Calculated properties

When Al2Sr3O6 [R32] is calculated with r2SCAN0, the V/N is 15 Å³ per atom. When AlScN2 [Pmc2_1] is calculated with HSE06 hybrid DFT, the V/N is 12 Å³ per atom.